We ran r2SCAN meta-GGA on AgGa5Se8 (C2) and found that its per-atom electron population of the occupied Ag(4d) states is 9.8, its silver 4d band centre (filled states only, valence band top at zero) is -3.08 eV, its per-atom electron population of the occupied Ga(4s) states is 1.0, its gallium 4s band centre (filled states only, valence band top at zero) is -7.41 eV, its per-atom electron population of the occupied Ga(4p) states is 1.7 and its per-atom electron population of the occupied Se(4p) states is 4.5.

When cubic Pr₆Pd₁₃Cd₄ (Im3̄m, no. 229) is calculated with r2SCAN meta-GGA, the imaginary dielectric function ε_2 (interband only) at 3 eV is 11 and the imaginary dielectric function ε_2 (interband only) at 5 eV is 6.5.

We ran HSE06 hybrid DFT on ScTa4S8 (P63/mmc) and found that its computed band gap E_g is 0.00 eV.

When orthorhombic Rb₂Li₁₄Pd₃O₁₄ (Immm, no. 71) is calculated with HSE06 hybrid DFT, the computed band gap E_g is 2.84 eV.

We ran r²SCAN+rVV10 on hexagonal LaPtSb (P6₃mc, no. 186) and found that its heat of formation is -1.32 eV/atom.

We ran r²SCAN+rVV10 on triclinic Tl₃SbS₄ (P1̄, no. 2) and found that its avg. Bader charge (Tl) is 0.61 e, its avg. Bader charge (Sb) is 1.63 e and its avg. Bader charge (S) is -0.86 e.

We ran r²SCAN+rVV10 on monoclinic K₂USb₂S₆ (C2/m, no. 12) and found that its heat of formation is -1.08 eV/atom.

When tetragonal CaNiGeH (P4/nmm, no. 129) is calculated with r2SCAN meta-GGA, the stiffness coefficient c11 is 127 GPa, the stiffness coefficient c12 is 26.0 GPa, the stiffness coefficient c13 is 40.6 GPa, the stiffness coefficient c33 is 69.5 GPa, the stiffness coefficient c44 is 45.5 GPa and the stiffness coefficient c66 is 28.1 GPa.